Computed values

rev-vdW-DF2 run on ReSe₄W (P6̄m2) finished: density of states within about 0.2 eV of the Fermi level = 0.588 states/eV per atom, spin polarisation near the Fermi level = 11.91 %, largest spin moment on one atom = 0.339 μB
AM05 run on ZrMnGa2 (Cmmm) finished: density of states within about 0.2 eV of the Fermi level = 0.618 states/eV per atom, spin polarisation near the Fermi level = 1.79 %, largest spin moment on one atom = 2.671 μB